First-principles data

HSE12s gives CoNb₃Hf₃Sb₂ [P6̄2m] a calculated band gap of 0.0 eV.
HSE06 predicts that the (101) surface of bct Sn [I4/mmm] (7.7 Å film) has a calculated band gap of 0.0 eV. Experimentally, bulk Sn (α) has a band gap of 0.0 eV (0 K, direct).
HSE06 predicts that the BiSc₆O₁₂ (112̄0) surface [R3̄] (slab thickness = 9.4 Å) has a calculated band gap of 0.0 eV.
HSE06 predicts that the (100) surface of IrAl3 [P42/mnm] (9.8 Å film) has a calculated band gap of 0.0 eV.